Computed values

Within r²SCAN on HSE06 geometries, a Ga vacancy defect in GaN (charge -2, spin 1/2, about Cs symmetry, nucleus: N with 3 Ga at 1.84 to 1.85 Å, 3.53 Å from the atom with the most spin, mean of 3 alike) (remark: in a test radical the isotropic part was over 25% off the all-electron value) is found to have a ¹⁴N isotropic hyperfine coupling constant of 3.39 MHz and a dipolar hyperfine coupling T of ¹⁴N (A∥ = A_iso + 2T) of 1.81 MHz.

The vacancy-O pair (Vac_Al–O_N) in AlN (charge -1, spin 1/2, about C1 symmetry, nucleus: N with 4 Al at 1.89 to 1.90 Å, 2.9 Å from the atom with the most spin) was studied in r²SCAN on HSE06 geometries (remark: in a test radical the isotropic part was over 25% off the all-electron value), where its ¹⁴N isotropic hyperfine coupling constant equals 4.46 MHz and its dipolar hyperfine coupling T of ¹⁴N (A∥ = A_iso + 2T) equals 2.59 MHz.

The vacancy-vacancy pair (Vac_Si–Vac_N) in beta-Si3N4 (charge +1, spin 1, on the N site with 3 Si at a mean 1.73 Å, about C1 symmetry, nucleus: N with 3 Si at 1.70 to 1.74 Å, 4.83 Å from the atom with the most spin, mean of 2 alike) was studied in HSE06, where its ¹⁴N isotropic hyperfine coupling constant equals 3.15 MHz, its dipolar hyperfine coupling T of ¹⁴N (A∥ = A_iso + 2T) equals 1.35 MHz, its ¹⁴N NQCC equals -2.22 MHz, its EFG asymmetry parameter η equals 0.02, its net unpaired spin inside the atomic Voronoi polyhedron equals 0.046 electrons and its s-orbital spin population in the atom's PAW sphere equals 0.003 electrons.

Within PBEsol on HSE06 geometries, the O-N pair (O_i–N_C) in 4H-SiC [P6_3mc] (4H polytype, charge 0, spin 1/2, on the quasi-cubic site of C, about Cs symmetry, nucleus: N with 4 Si at 1.81 to 1.95 Å, part of the defect, 1.95 Å from the atom with the most spin) (remark: this charge is never the stable one) is found to have a ¹⁴N isotropic hyperfine coupling constant of 50.1 MHz, a dipolar hyperfine coupling T of ¹⁴N (A∥ = A_iso + 2T) of 1.27 MHz, a ¹⁴N NQCC of -1.49 MHz and a net unpaired spin inside the atomic Voronoi polyhedron of 0.053 electrons.

Substitutional N on the O site in HfO2 [Pca2_1] (charge 0, spin 1/2, on the O site with 3 Hf at a mean 2.10 Å, about C1 symmetry, nucleus: N with 3 Hf at 2.10 to 2.18 Å, part of the defect and with the most spin) was studied in PBEsol on HSE06 geometries (remark: the electron may be partly the host's own), where its ¹⁴N isotropic hyperfine coupling constant equals 15.2 MHz, its dipolar hyperfine coupling T of ¹⁴N (A∥ = A_iso + 2T) equals 33.2 MHz, its ¹⁴N NQCC equals 5.67 MHz and its net unpaired spin inside the atomic Voronoi polyhedron equals 0.756 electrons.

Within PBEsol on HSE06 geometries, a N vacancy defect in c-BN (charge 0, spin 1/2, about D2d symmetry, nucleus: N with 4 B at 1.53 to 1.56 Å, 1.53 Å from the atom with the most spin, mean of 8 alike) is found to have a ¹⁴N isotropic hyperfine coupling constant of 5.57 MHz, a dipolar hyperfine coupling T of ¹⁴N (A∥ = A_iso + 2T) of 0.91 MHz, a ¹⁴N NQCC of 0.21 MHz and a net unpaired spin inside the atomic Voronoi polyhedron of 0.016 electrons.

Within PBEsol on HSE06 geometries, F on O's site next to a vacancy of N in Si2N2O [Cmc21] (charge +1, spin 1/2, about C1 symmetry, nucleus: N with 3 Si at 1.70 to 1.71 Å, 1.7 Å from the atom with the most spin) (remark: this charge is never the stable one) is found to have a ¹⁴N isotropic hyperfine coupling constant of 16.8 MHz, a dipolar hyperfine coupling T of ¹⁴N (A∥ = A_iso + 2T) of 2.12 MHz, a ¹⁴N NQCC of -2.12 MHz and a net unpaired spin inside the atomic Voronoi polyhedron of 0.044 electrons.

Within HSE06, N on O's site next to a vacancy of La in hexagonal La2O3 [P-3m1] (charge +1, spin 1/2, on the O site with 4 La at a mean 2.39 Å, about C1 symmetry, nucleus: N with 2 O at 1.36 to 1.37 Å and 3 La at 2.96 to 3.26 Å, part of the defect and with the most spin) is found to have a ¹⁴N isotropic hyperfine coupling constant of 41.1 MHz, a dipolar hyperfine coupling T of ¹⁴N (A∥ = A_iso + 2T) of 39.8 MHz, a ¹⁴N NQCC of 4.98 MHz, an EFG asymmetry parameter η of 0.37, a net unpaired spin inside the atomic Voronoi polyhedron of 0.662 electrons and a s-orbital spin population in the atom's PAW sphere of 0.022 electrons.